First-principles data

lithium tantalum oxide (LiTa2O5) [No. 59], fixed LiV2O5 cell
functional: DFT-LDA
DOS near E_F (about ±0.4 eV): 0.194 states/eV per atom

BaGa2H2 [P-3m1]
functional: WC
DOS near E_F (about ±0.2 eV): 0.062 states/eV per atom

HgZnGa4S8 [C2]
functional: GGA-PBE
harmonic mean of the directional hole effective masses: 0.478 m₀

cadmium zinc sulfide (CdZnS2) [No. 156], +2% axial strain in the [0001] direction
functional: GGA-PBEsol
calculated band gap: 1.12 eV

Zn3Hg3S5Se [No. 156]
functional: Stillinger-Weber (force field)
lowest zone-center optical phonon frequency (negative if imaginary): 30.76 cm⁻¹

Ca3SSe2 [No. 187]
functional: GGA-PBE
mean atomic volume: 25.7 Å^3/atom

AlCuAsBr [No. 160]
functional: PBE+D3(BJ)
formation enthalpy: -0.07 eV/atom

strontium calcium zinc nitride (SrCa3Zn2N4) [No. 38]
functional: PET-MAD-S 1.6 (machine-learned potential)
mean atomic volume: 16.8 Å^3/atom

MoSSe, sheet
functional: GGA-PBE
remark: doubtful
IP: 6.00 eV

gallium aluminum antimonide (Ga7AlSb8) [No. 115]
functional: PET-OMat-S (machine-learned potential)
remark: without LO-TO splitting
ω_max(Γ): 324 cm⁻¹

potassium sodium silver oxide (KNa2AgO2) [No. 107]
functional: HSE06@PBE
calculated minimum direct energy gap: 3.789 eV

Hg2Zn2Se3Te [No. 6], +2.4% axial strain in the [100] direction
functional: r²SCAN
calculated band gap: 0.00 eV

CaKCO3F [No. 187]
functional: GGA-PBE
calculated band gap: 4.35 eV

gallium aluminum oxide (GaAl3O6) [No. 148]
functional: GGA-PBE
ρ_calc: 4.521 g/cm^3
average distance from each atom to its closest neighbor: 1.883 angstrom
cell length a: 4.868 angstrom
c lattice constant: 26.49 angstrom

Y2ScAlO6 [P-6m2]
functional: GGA-PBEsol
lowest zone-center optical phonon frequency (negative if imaginary): 101.7 cm⁻¹
average ε_∞: 4.085
n_avg (long-wavelength limit, mean over directions): 2.021
birefringence n_∥ − n_⊥ relative to the optic axis: -0.018

vanadium tantalum niobium oxide (V2TaNbO8) [No. 12], (100) biaxial strain, ε = +3%
functional: DFT-LDA
DOS near E_F (about ±0.4 eV): 0.593 states/eV per atom
DOS spin polarization near E_F: 74.11 %
largest local magnetic moment (spin contribution): 1.538 Bohr magnetons
mean in-plane stress σ_∥ (positive = tensile): 7.525 GPa